Computed values

Within LDA, In4La3O12Y (Pm) (remark: doubtful: it includes the strain energy of another functional's geometry) is found to have an energy of mixing from LaInO3 and YInO3 in the Pnma structure of 6.179 meV/atom.